Computed values

Calculations on V₂SeS (Pmc2₁, #26) with AM05 yield a spectral reflectance at 589 nm of 49.91 %, an optical constant n at 589 nm of 3.453, an imaginary refractive index (589 nm) of 2.784, an optical constant n at 193 nm of 1.699 and an imaginary refractive index (193 nm) of 2.382.
Calculations on Cu₂ZnGa₂Se₅ (Cm, #8) with PBEsol yield a spectral reflectance at 589 nm of 31.23 %, an optical constant n at 589 nm of 3.160, an imaginary refractive index (589 nm) of 1.037, an optical constant n at 193 nm of 1.894 and an imaginary refractive index (193 nm) of 2.226.
With SCAN+rVV10, we obtain for the point defect Sb_Bi in BaInBi₄ (F4̄3m, #216) (25% Sb doping) (remark: doubtful: the cells may differ in a second way, such as a distortion that only some of them made, so their differences needn't come from the stated change) a spectral reflectance at 589 nm of 62.47 %, an optical constant n at 589 nm of 2.483, an imaginary refractive index (589 nm) of 3.787, an optical constant n at 193 nm of 0.612 and an imaginary refractive index (193 nm) of 1.855.
With r2SCAN, we obtain for the point defect Sb_Se in TiSn₃S₆Se₂ (R3̄m, #166) (1 in every 4 substituted) a spectral reflectance at 589 nm of 28.82 %, an optical constant n at 589 nm of 2.856, an imaginary refractive index (589 nm) of 1.086, an optical constant n at 193 nm of 1.795 and an imaginary refractive index (193 nm) of 2.136.
With TM, we obtain for BaCoSeSO₈ (Cm, #8) a spectral reflectance at 589 nm of 9.569 %, an optical constant n at 589 nm of 1.896, an imaginary refractive index (589 nm) of 0.000, an optical constant n at 193 nm of 1.943 and an imaginary refractive index (193 nm) of 0.568.
Calculations on the point defect Ca_Ag in AgAlS₂ (P3m1, #156) (25% Ca doping) with LDA yield a spectral reflectance at 589 nm of 22.11 %, an optical constant n at 589 nm of 2.768, an imaginary refractive index (589 nm) of 0.136, an optical constant n at 193 nm of 2.164 and an imaginary refractive index (193 nm) of 2.061.
Calculations on SrCaIr4In4 (Cmmm) with PBEsol yield a spectral reflectance at 589 nm of 55.72 %, an optical constant n at 589 nm of 2.635, an imaginary refractive index (589 nm) of 3.254, an optical constant n at 193 nm of 1.385 and an imaginary refractive index (193 nm) of 1.715.
Calculations on UMnO₄ (Imma, #74) with PBEsol yield a spectral reflectance at 589 nm of 24.73 %, an optical constant n at 589 nm of 2.567, an imaginary refractive index (589 nm) of 0.959, an optical constant n at 193 nm of 1.888 and an imaginary refractive index (193 nm) of 1.203.
Calculations on Cd3HgS4 (Pm-3m) with PBEsol yield a spectral reflectance at 589 nm of 31.64 %, an optical constant n at 589 nm of 3.546, an optical constant n at 193 nm of 1.309 and an imaginary refractive index (193 nm) of 1.861.
With PBEsol, we obtain for ZnCdSe₂ (Pmn2₁, #31) (remark: doubtful: the k-mesh, or the interpolation on it, may be too coarse) a spectral reflectance at 589 nm of 25.81 %, an optical constant n at 589 nm of 3.036 and an imaginary refractive index (589 nm) of 0.282.
With HSE06, we obtain for Bi₃Sb₅O₁₄ (P1, #1) a spectral reflectance at 589 nm of 17.06 %, an optical constant n at 589 nm of 2.407, an imaginary refractive index (589 nm) of 0.000, an optical constant n at 193 nm of 2.380 and an imaginary refractive index (193 nm) of 1.209.
With PBEsol, we obtain for MoWFe₆Si₄ (I4/mmm, #139) a spectral reflectance at 589 nm of 56.39 % and an optical constant n at 193 nm of 2.354.